DFT results

r2SCAN+SOC predicts that In7Al28As12S2Sb21 [P1] (far pair) (remark: doubtful: it includes the strain energy of another functional's geometry) has a pair association energy (negative favors association) of 0.077 eV.

HSE06 gives a RhAuSn2(10-10) slab [P-3m1, no. 164] (d_slab = 10.8 Å) (remark: doubtful: it includes the strain energy of another functional's geometry) a specific surface energy of 0.93 J/m^2.